First-principles data

Task: estimate the optB86b-vdW result for I substituting for Se (site 2 of 5) in Cd3Zn3Se5Te (P3m1) (1 in 15).
Answer: calculated largest gap near E_F 0.317 eV and calculated HOMO-LUMO energy gap ΔE_HL 0.000 eV

Task: estimate the BLYP result for a neutral Ni vacancy (V_Ni) (site 1 of 3) in CoNi3Cu2Al6 (Amm2, no. 38) (24 atoms per supercell, pure elements as reference) (remark: doubtful: it includes the strain energy of another functional's geometry).
Answer: formation enthalpy 0.68 eV

Task: estimate the HSE06 hybrid DFT result for Sc4SbTeSe2 (P2/m).
Answer: bulk modulus K 78 GPa

Task: estimate the GGA-PBEsol result for the (100) surface of Mn2FeNi (I-4m2) (7.0 Å film) (remark: doubtful).
Answer: average nearest-neighbor distance 2.415 Å, geometric slab thickness excluding atomic radii 5.361 Å and shortest interatomic contact 2.373 Å

Q: What does r2SCAN+SOC give for a (100)-oriented surface of In4GeS3 (Pmmn, no. 59) (d_slab = 5.5 Å)?
A: The electron affinity (EA) is 3.99 eV.

Task: estimate the AK13 result for Si2S3 (R-3, no. 148).
Answer: hole effective mass (harmonic mean over directions) 0.883 mₑ

Q: What does HSE06 hybrid DFT give for a (101)-oriented surface of TiCuGeSi (P4/nmm, no. 129) (d_slab = 10.0 Å)?
A: The work function is 5.09 eV.

Task: estimate the GGA-PBEsol result for ordered Mg0.25Zn0.5Hg0.25Se0.25Te0.75 (Pm, no. 6).
Answer: average volume per atom 29.2 Å^3/atom

Q: What does MEAM (force field) give for a (10-11)-oriented surface of Cr2Mn (P-3m1, no. 164) (d_slab = 9.9 Å)?
A: The surface energy is 2.33 J/m².

Task: estimate the r2SCAN+SOC result for a (11-20)-oriented surface of ordered YTe0.5S0.5 (P63/mmc, no. 194) (d_slab = 6.0 Å).
Answer: work function 2.82 eV

Q: What does EV93 give for a (100)-oriented surface of RbLiO (Pnma, no. 62) (d_slab = 9.7 Å)?
A: The ionization potential is 1.95 eV.

Task: estimate the GGA-PBEsol result for BaRh2GaAs (I4mm, no. 107).
Answer: calculated energy band gap 0.00 eV

Q: What does r2SCAN+D3(BJ)-ATM give for a (11-20)-oriented surface of ZnO (R3m, no. 160) (d_slab = 4.8 Å)?
A: The surface energy is 1.32 J/m².

Q: What does r2SCAN meta-GGA give for ordered Zn2Sn0.5Ge0.5O4 (C2/m, no. 12)?
A: The unit cell dimension a is 10.48 Å, the lattice parameter b is 5.923 Å and the lattice constant c is 6.067 Å.

Task: estimate the r2SCAN meta-GGA result for Nb4TaAlMo2 (P4/mmm) (remark: doubtful).
Answer: mixing energy relative to Nb2AlMo and Nb2TaMo in the Fm-3m structure -30.33 meV per atom

Q: What does r2SCAN meta-GGA give for a neutral Cd vacancy (V_Cd) (site 3 of 3) in Cd3B2O6 (P-1, no. 2) (44-atom supercell)?
A: The average outward relaxation of the first-neighbor shell around the defect is 0.225 Å and the maximum atomic displacement in the host lattice is 0.478 Å.